{"compound": "1T-HfS2", "space_group": "P-3m1", "method": "strained cells' levels (r²SCAN, without spin-orbit coupling)", "deformation potential E_def of the valence band [eV]": 2.7}
{"compound": "Hf4NbGe4", "space_group": "Pnma, orthorhombic", "method": "r²SCAN, harmonic", "one-dimensional root-mean-square displacement of germanium at 298 K from r2SCAN [angstrom]": 0.0676}